First-principles data

Within TASK on r²SCAN+rVV10 geometries, a zero-bias MIM junction of FE Hf0.5Zr0.5O2(001) (Pca2_1) with Mo(110) on both sides (8 cation planes thick, ordered alloy, bcc Mo strained to fit the film, abrupt single-domain model, polarization counted from cubic fluorite, with Sr in place of all the outermost cations and 1 O removed for each outermost cation at its top interface, polarized toward the top interface) (remark: the same calculation in HSE06 missed its lab check; the film became distorted at an interface) is found to have an E_C − E_F at the interface that the polarisation points away from of 2.27 eV, a conduction-band offset from the electrode Fermi level (P toward the interface) of 2.86 eV, a Φ_p (P pointing away from the interface) of 3.10 eV and a hole barrier height for polarization directed toward the interface of 2.52 eV.
a short-circuited MoN(0001)/Al0.86B0.14N(0001)/MoN(0001) capacitor with a wurtzite film and Mo-terminated electrodes (8 cation monolayers, ordered supercell with zigzag chains of the less abundant cation, NiAs-type MoN strained to match the film in-plane, single-domain) was studied in HSE06 band edges on the r²SCAN+rVV10 line-up (remark: this method missed its lab check; the electrode is strained by up to 6.4%; an interface reacted), where its E_C − E_F at the interface that the polarisation points away from equals 2.49 eV, its conduction-band offset from the electrode Fermi level (P toward the interface) equals 2.67 eV, its Φ_p (P pointing away from the interface) equals 3.38 eV and its hole barrier height for polarization directed toward the interface equals 3.20 eV.
the monoclinic-phase (P21/c) ZrO2 (001) capacitor with shorted O-terminated RuO2(100) top and bottom electrodes (8 cation planes thick, clamped to the polar phase's lattice, twofold axis a along the polar phase's long axis, rutile RuO2 strained to fit the film, abrupt single-domain model) was studied in PBEsol with a finer k-mesh on r²SCAN+rVV10 geometries (remark: the same calculation in HSE06 missed its lab check; an electrode reconstructed), where its mean of the top- and bottom-electrode barrier heights for electrons equals 2.15 eV and its average p-type Schottky barrier height of the two interfaces equals 1.50 eV.
Within PBEsol with a finer k-mesh on r²SCAN+rVV10 geometries, (0001)-oriented wurtzite-type Al0.67Sc0.33N between Ru(0001) electrodes at zero bias (8 cation planes thick, ordered alloy with zigzag chains of the rarer cation, hcp Ru strained to fit the film, abrupt single-domain model, with 2/3 N added for each outermost cation at its top interface, polarized away from the top interface) (remark: the same calculation in HSE06 missed its lab check) is found to have an E_C − E_F at the interface that the polarisation points away from of 2.02 eV, a conduction-band offset from the electrode Fermi level (P toward the interface) of 1.31 eV, a Φ_p (P pointing away from the interface) of 0.62 eV and a hole barrier height for polarization directed toward the interface of 1.33 eV.
a wurtzite-phase Al0.67Sc0.33N(0001) layer between two platinum (111) contacts held at the same potential (8-cation-plane film, zigzag-chain ordered alloy, fcc Pt electrodes strained in-plane to match the film, sharp interfaces, single domain, Al monolayer in place of the interfacial Pt plane of the top electrode, P directed away from the top interface) was studied in TASK on r²SCAN+rVV10 geometries (remark: the same calculation in HSE06 missed its lab check; an electrode reconstructed), where its E_C − E_F at the interface that the polarisation points away from equals 2.66 eV, its conduction-band offset from the electrode Fermi level (P toward the interface) equals 2.70 eV, its Φ_p (P pointing away from the interface) equals 1.32 eV and its hole barrier height for polarization directed toward the interface equals 1.27 eV.
Within r²SCAN+rVV10, a shorted capacitor of tetragonal (P4mm) BaTiO3 (001) on SrO-ended SrRuO3(001) and under Al(001) (film of 17 cation planes, TiO2-terminated on both sides, cubic SrRuO3 perovskite and fcc aluminum adopting the film's in-plane lattice, abrupt single-domain model, polarized away from the top interface by spontaneous reversal from the opposite polarity) (remark: the same calculation in HSE06 missed its lab check; an electrode reconstructed; carriers spilled into the film in r2SCAN+rVV10, so barriers and fields reflect a pinned band edge, not the interface) is found to have an E_C − E_F at the interface that the polarisation points away from of -0.32 eV, a conduction-band offset from the electrode Fermi level (P toward the interface) of 0.10 eV, a Φ_p (P pointing away from the interface) of 2.55 eV and a hole barrier height for polarization directed toward the interface of 2.13 eV.
an MFM capacitor at V = 0 (film: Pca21 Hf0.5Zr0.5O2 (001), both electrodes: ZrB2 (0001) with B termination) (8 cation layers thick, ordered alloy, AlB2-type ZrB2 strained to match the film, abrupt interfaces, single domain, polarization relative to cubic fluorite) was studied in r²SCAN+rVV10 (remark: the same calculation in HSE06 missed its lab check), where its conduction-band offset from the electrode Fermi level (P toward the interface) equals 2.64 eV and its hole barrier height for polarization directed toward the interface equals 2.02 eV.
a shorted capacitor of polar (Pca21) Hf0.5Zr0.5O2 (001) between Ta-ended TaN(111) electrodes (8 cation planes thick, ordered alloy, rock-salt TaN strained to fit the film, abrupt single-domain model, polarization counted from cubic fluorite, with 1/2 H added for each outermost cation at its top interface, polarized toward the top interface) was studied in r²SCAN+rVV10 (remark: the same calculation in HSE06 missed its lab check; an electrode reconstructed), where its E_C − E_F at the interface that the polarisation points away from equals 1.04 eV, its conduction-band offset from the electrode Fermi level (P toward the interface) equals 0.95 eV, its Φ_p (P pointing away from the interface) equals 3.60 eV and its hole barrier height for polarization directed toward the interface equals 3.68 eV.
an MFM capacitor at V = 0 (film: Pca21 Hf0.5Zr0.5O2 (001), both electrodes: TiN (111) with Ti termination) (8 cation planes thick, ordered alloy, rock-salt TiN strained to fit the film, abrupt single-domain model, polarization counted from cubic fluorite, with La in place of all the outermost cations and 1/2 O removed for each outermost cation at its top interface, polarized away from the top interface) was studied in PBEsol with a finer k-mesh on r²SCAN+rVV10 geometries (remark: the same calculation in HSE06 missed its lab check; the film became distorted at an interface), where its E_C − E_F at the interface that the polarisation points away from equals 1.60 eV, its conduction-band offset from the electrode Fermi level (P toward the interface) equals 0.25 eV, its Φ_p (P pointing away from the interface) equals 2.42 eV and its hole barrier height for polarization directed toward the interface equals 3.77 eV.
an MFM capacitor at V = 0 (film: Pca21 ZrO2 (001), both electrodes: TiN (111) with Ti termination) (8 cation planes thick, rock-salt TiN strained to fit the film, abrupt single-domain model, polarization counted from cubic fluorite, with 1/2 O added for each outermost cation at its top interface, polarized toward the top interface) was studied in spin-polarized r²SCAN+rVV10 on geometries relaxed without spin (remark: the same calculation in HSE06 missed its lab check), where its E_C − E_F at the interface that the polarisation points away from equals 0.87 eV, its conduction-band offset from the electrode Fermi level (P toward the interface) equals 0.37 eV, its Φ_p (P pointing away from the interface) equals 3.54 eV and its hole barrier height for polarization directed toward the interface equals 4.04 eV.
a shorted capacitor of tetragonal (P4mm) BaTiO3 (001) between Pt(001) electrodes (17 cation planes thick, ending in TiO2, fcc Pt strained to fit the film, abrupt single-domain model, with Hf in place of all the outermost cations at its top interface, polarized toward the top interface, reached by spontaneous reversal from the opposite polarity) was studied in PBEsol on r²SCAN+rVV10 geometries (remark: the same calculation in HSE06 missed its lab check; a band edge may be pinned at the Fermi level), where its E_C − E_F at the interface that the polarisation points away from equals 0.27 eV, its conduction-band offset from the electrode Fermi level (P toward the interface) equals 0.37 eV, its Φ_p (P pointing away from the interface) equals 1.56 eV and its hole barrier height for polarization directed toward the interface equals 1.45 eV.
Within LDA on r²SCAN+rVV10 geometries, a zero-bias MIM junction of FE Hf0.5Zr0.5O2(001) (Pca2_1) with W(110) on both sides (N = 8 cation planes, ordered solid solution, bcc W coherently strained to the film, abrupt single-domain slab, P measured from cubic Fm-3m fluorite, one monolayer of Nb in place of the top electrode's first plane, polarized toward the top interface) (remark: the same calculation in HSE06 missed its lab check) is found to have an E_C − E_F at the interface that the polarisation points away from of 1.16 eV, a conduction-band offset from the electrode Fermi level (P toward the interface) of 0.96 eV, a Φ_p (P pointing away from the interface) of 2.84 eV and a hole barrier height for polarization directed toward the interface of 3.04 eV.
Within PBEsol with a finer k-mesh on r²SCAN+rVV10 geometries, a short-circuited WN(0001)/Al0.86Sc0.14N(0001)/WN(0001) capacitor with a wurtzite film and N-terminated electrodes (WN of NiAs structure type constrained to the film's in-plane cell, ordered alloy 8 cationic layers thick with minority cations along zigzag chains, one domain, sharp interfaces) (remark: the same calculation in HSE06 missed its lab check; an electrode reconstructed) is found to have an E_C − E_F at the interface that the polarisation points away from of 2.61 eV, a conduction-band offset from the electrode Fermi level (P toward the interface) of 2.93 eV, a Φ_p (P pointing away from the interface) of 0.80 eV and a hole barrier height for polarization directed toward the interface of 0.48 eV.
a shorted capacitor of polar (Pca21) Hf0.5Zr0.5O2 (001) on Ti-ended TiN(111) and under Ta-ended TaN(111) (8 cation planes thick, ordered alloy, rock-salt TiN and rock-salt TaN strained to fit the film, abrupt single-domain model, polarization counted from cubic fluorite, polarized away from the top interface) was studied in HSE06 band edges on the r²SCAN+rVV10 line-up (remark: this method missed its lab check; an electrode reconstructed; the film became distorted at an interface), where its E_C − E_F at the interface that the polarisation points away from equals 1.43 eV, its conduction-band offset from the electrode Fermi level (P toward the interface) equals 0.77 eV, its Φ_p (P pointing away from the interface) equals 4.31 eV and its hole barrier height for polarization directed toward the interface equals 4.97 eV.
Within r²SCAN+rVV10, a shorted capacitor of tetragonal (P4mm) PbZr0.5Ti0.5O3 (001) between Rh(001) electrodes (16 cation planes thick, ending in (Zr,Ti)O2 below and PbO above, ordered alloy, fcc Rh strained to fit the film, single domain, polarized toward the top interface) (remark: the same calculation in HSE06 missed its lab check; the electrode is strained by up to 6.0%) is found to have an E_C − E_F at the interface that the polarisation points away from of 1.52 eV, a conduction-band offset from the electrode Fermi level (P toward the interface) of 1.26 eV, a Φ_p (P pointing away from the interface) of 1.29 eV and a hole barrier height for polarization directed toward the interface of 1.55 eV.
a shorted capacitor of polar (Pca21) ZrO2 (001) between Cr(110) electrodes (8 cation planes thick, bcc Cr strained to fit the film, abrupt single-domain model, polarization counted from cubic fluorite) was studied in LDA on r²SCAN+rVV10 geometries (remark: the same calculation in HSE06 missed its lab check), where its E_C − E_F at the interface that the polarisation points away from equals 1.09 eV, its conduction-band offset from the electrode Fermi level (P toward the interface) equals 0.94 eV, its Φ_p (P pointing away from the interface) equals 2.74 eV and its hole barrier height for polarization directed toward the interface equals 2.89 eV.
Within self-consistent HSE06 on r²SCAN+rVV10 geometries, a shorted capacitor of polar (Pca21) Hf0.5Zr0.5O2 (001) between N-ended WN(0001) electrodes (8 cation planes thick, ordered alloy, NiAs-type WN strained to fit the film, abrupt single-domain model, polarization counted from cubic fluorite) (remark: the same calculation in HSE06 missed its lab check; the electrode is strained by up to 7.2%; the relaxation didn't fully converge; an electrode reconstructed; a hybrid is unreliable in the metal) is found to have an E_C − E_F at the interface that the polarisation points away from of 1.51 eV and a hole barrier height for polarization directed toward the interface of 2.12 eV.
a zero-bias MIM junction of FE ZrO2(001) (Pca2_1) with Mo(110) on both sides (8 cation planes thick, bcc Mo strained to fit the film, abrupt single-domain model, polarization counted from cubic fluorite, with 1 O removed for each outermost cation at its top interface, polarized away from the top interface) was studied in HSE06 band edges on the r²SCAN+rVV10 line-up (remark: this method missed its lab check), where its E_C − E_F at the interface that the polarisation points away from equals 1.61 eV, its conduction-band offset from the electrode Fermi level (P toward the interface) equals 1.81 eV, its Φ_p (P pointing away from the interface) equals 3.94 eV and its hole barrier height for polarization directed toward the interface equals 3.74 eV.
Within PBEsol on r²SCAN+rVV10 geometries, an MFM capacitor at V = 0 (film: Pca21 ZrO2 (001), both electrodes: ZrB2 (0001) with Zr termination) (8 cation layers thick, AlB2-type ZrB2 strained to match the film, abrupt interfaces, single domain, polarization referenced to cubic fluorite) (remark: the same calculation in HSE06 missed its lab check; the film became distorted at an interface) is found to have an E_C − E_F at the interface that the polarisation points away from of 0.75 eV, a conduction-band offset from the electrode Fermi level (P toward the interface) of 0.33 eV, a Φ_p (P pointing away from the interface) of 3.07 eV and a hole barrier height for polarization directed toward the interface of 3.49 eV.
the short-circuited HfN(111)/wz-Ga0.67Sc0.33N(0001)/HfN(111) heterostructure with each electrode terminated by its N plane (8 cation layers thick, ordered alloy with minority cations in zigzag chains, rock-salt HfN strained to match the film, abrupt interfaces, single domain) was studied in PBEsol with a finer k-mesh on r²SCAN+rVV10 geometries (remark: the same calculation in HSE06 missed its lab check; an electrode reconstructed), where its E_C − E_F at the interface that the polarisation points away from equals 2.50 eV, its conduction-band offset from the electrode Fermi level (P toward the interface) equals 1.08 eV, its Φ_p (P pointing away from the interface) equals 0.47 eV and its hole barrier height for polarization directed toward the interface equals 1.89 eV.
Within TASK on r²SCAN+rVV10 geometries, a zero-bias MIM junction of FE HfO2(111) (Pca2_1) with Ru(0001) on both sides (6 cation planes thick, hcp Ru strained to fit the film, abrupt single-domain model, polarization counted from cubic fluorite, with 1/2 H added for each outermost cation at its top interface, polarized toward the top interface) (remark: the same calculation in HSE06 missed its lab check) is found to have an E_C − E_F at the interface that the polarisation points away from of 2.61 eV, a conduction-band offset from the electrode Fermi level (P toward the interface) of 2.74 eV, a Φ_p (P pointing away from the interface) of 3.23 eV and a hole barrier height for polarization directed toward the interface of 3.10 eV.
Within LDA on r²SCAN+rVV10 geometries, a short-circuited SrVO3(001)/wurtzite GaN(0001)/SrVO3(001) capacitor with SrO-terminated electrodes (monodomain film of 8 cation layers, SrVO3 in the cubic perovskite structure strained to match it, abrupt interfaces) (remark: the same calculation in HSE06 missed its lab check; an electrode reconstructed; sensitive to spin; carriers spilled into the film in r2SCAN+rVV10, so barriers and fields reflect a pinned band edge, not the interface; in GaN, electron barriers came out too high and hole barriers too low) is found to have an E_C − E_F at the interface that the polarisation points away from of 2.25 eV, a conduction-band offset from the electrode Fermi level (P toward the interface) of -0.51 eV, a Φ_p (P pointing away from the interface) of -0.30 eV and a hole barrier height for polarization directed toward the interface of 2.46 eV.
a short-circuited RuAl(110)/Hf0.5Zr0.5O2(001)/RuAl(110) capacitor with a ferroelectric Pca2_1 film (film 8 cation planes thick, ordered alloy, RuAl (CsCl type) coherently strained to the film, abrupt single-domain model, polarization relative to cubic fluorite, top interface with 1/2 H added per outermost cation, polarized toward the top interface) was studied in spin-polarized r²SCAN+rVV10 on geometries relaxed without spin (remark: the same calculation in HSE06 missed its lab check), where its E_C − E_F at the interface that the polarisation points away from equals 1.64 eV, its conduction-band offset from the electrode Fermi level (P toward the interface) equals 1.90 eV, its Φ_p (P pointing away from the interface) equals 2.97 eV and its hole barrier height for polarization directed toward the interface equals 2.71 eV.
a short-circuited Rh(111)/Hf0.5Zr0.5O2(111)/Rh(111) capacitor with the film in the ferroelectric Pca2_1 phase (6 cation planes thick, ordered alloy, fcc Rh strained to fit the film, abrupt single-domain model, polarization counted from cubic fluorite, with 1 O removed for each outermost cation at its top interface, polarized toward the top interface) was studied in RPBE on r²SCAN+rVV10 geometries (remark: the same calculation in HSE06 missed its lab check), where its E_C − E_F at the interface that the polarisation points away from equals 1.71 eV, its conduction-band offset from the electrode Fermi level (P toward the interface) equals 1.22 eV, its Φ_p (P pointing away from the interface) equals 2.41 eV and its hole barrier height for polarization directed toward the interface equals 2.89 eV.
a shorted MIM structure with cobalt-terminated CoAl(001) plates and a (001)-oriented P4mm BaTiO3 insulator (17 cation planes with TiO2 outermost, CoAl (structure type CsCl) strained to the film's in-plane cell, sharp-interface monodomain model) was studied in PBEsol in Quantum ESPRESSO on r²SCAN+rVV10 geometries (remark: the same calculation in HSE06 missed its lab check; carriers spilled into the film in r2SCAN+rVV10, so barriers and fields reflect a pinned band edge, not the interface), where its E_C − E_F at the interface that the polarisation points away from equals 0.45 eV, its conduction-band offset from the electrode Fermi level (P toward the interface) equals -0.16 eV, its Φ_p (P pointing away from the interface) equals 1.37 eV and its hole barrier height for polarization directed toward the interface equals 1.98 eV.
Within TASK on r²SCAN+rVV10 geometries, a w-AlN(0001) parallel-plate capacitor (TaC(110) plates, shorted, V = 0) (8 cation layers thick, rock-salt TaC strained to match the film, abrupt interfaces, single domain) (remark: the same calculation in HSE06 missed its lab check; an electrode reconstructed) is found to have an E_C − E_F at the interface that the polarisation points away from of 3.46 eV, a conduction-band offset from the electrode Fermi level (P toward the interface) of 3.37 eV, a Φ_p (P pointing away from the interface) of 2.54 eV and a hole barrier height for polarization directed toward the interface of 2.64 eV.
Within PBEsol with a finer k-mesh on r²SCAN+rVV10 geometries, a wurtzite-phase Al0.67Sc0.33N(0001) layer between two tungsten (110) contacts held at the same potential (10 cation monolayers, alloy ordered with zigzag chains of the minor cation, misfit taken up by straining the bcc W, atomically abrupt interfaces, no domain walls) (remark: the same calculation in HSE06 missed its lab check) is found to have an E_C − E_F at the interface that the polarisation points away from of 0.75 eV, a conduction-band offset from the electrode Fermi level (P toward the interface) of 1.21 eV, a Φ_p (P pointing away from the interface) of 2.10 eV and a hole barrier height for polarization directed toward the interface of 1.64 eV.
Within RPBE on r²SCAN+rVV10 geometries, a short-circuited TiB2(0001)/Ga0.67Sc0.33N(0001)/TiB2(0001) capacitor with a wurtzite film and Ti-terminated electrodes (8 cation monolayers, ordered supercell with zigzag chains of the less abundant cation, AlB2-type TiB2 strained to match the film in-plane, single-domain) (remark: the same calculation in HSE06 missed its lab check; the electrode is strained by up to 5.3%; an interface reacted; rough, as the potential in the film isn't linear) is found to have an E_C − E_F at the interface that the polarisation points away from of 0.76 eV, a conduction-band offset from the electrode Fermi level (P toward the interface) of 1.10 eV, a Φ_p (P pointing away from the interface) of 2.38 eV and a hole barrier height for polarization directed toward the interface of 2.03 eV.
a shorted capacitor of polar (Pca21) HfO2 (111) between Au(111) electrodes (6 cation planes thick, fcc Au strained to fit the film, abrupt single-domain model, polarization counted from cubic fluorite) was studied in r²SCAN+rVV10 (remark: the same calculation in HSE06 missed its lab check; the electrode is strained by up to 7.7%; an electrode reconstructed), where its E_C − E_F at the interface that the polarisation points away from equals 2.59 eV, its conduction-band offset from the electrode Fermi level (P toward the interface) equals 2.04 eV, its Φ_p (P pointing away from the interface) equals 2.35 eV and its hole barrier height for polarization directed toward the interface equals 2.91 eV.
Within TASK on r²SCAN+rVV10 geometries, a shorted capacitor of polar (Pca21) HfO2 (001) between Ti-ended TiN(111) electrodes (8 cation planes thick, rock-salt TiN strained to fit the film, abrupt single-domain model, polarization counted from cubic fluorite, with 1/2 F added for each outermost cation at its top interface, polarized away from the top interface) (remark: the same calculation in HSE06 missed its lab check) is found to have an E_C − E_F at the interface that the polarisation points away from of 1.71 eV, a conduction-band offset from the electrode Fermi level (P toward the interface) of 1.63 eV, a Φ_p (P pointing away from the interface) of 4.13 eV and a hole barrier height for polarization directed toward the interface of 4.21 eV.
Within r²SCAN+rVV10, (0001)-oriented wurtzite-type Al0.86Sc0.14N between Co(0001) electrodes at zero bias (hcp cobalt contacts strained to fit a film 8 cation layers thick, ordered alloy with the less common cation in zigzag chains, sharp interfaces, single polarization domain) (remark: the same calculation in HSE06 missed its lab check; an electrode reconstructed) is found to have an E_C − E_F at the interface that the polarisation points away from of 1.82 eV, a conduction-band offset from the electrode Fermi level (P toward the interface) of 2.01 eV, a Φ_p (P pointing away from the interface) of 2.09 eV and a hole barrier height for polarization directed toward the interface of 1.90 eV.
Within LDA on r²SCAN+rVV10 geometries, a shorted capacitor of polar (Pca21) Hf0.5Zr0.5O2 (001) on Ti-ended TiN(111) and under Al(111) (8 cation planes thick, ordered alloy, rock-salt TiN and fcc Al strained to fit the film, abrupt single-domain model, polarization counted from cubic fluorite, polarized toward the top interface) (remark: the same calculation in HSE06 missed its lab check; the top electrode is strained by up to 6.9%; an electrode reconstructed) is found to have an E_C − E_F at the interface that the polarisation points away from of 0.83 eV, a conduction-band offset from the electrode Fermi level (P toward the interface) of 1.44 eV, a Φ_p (P pointing away from the interface) of 3.17 eV and a hole barrier height for polarization directed toward the interface of 2.56 eV.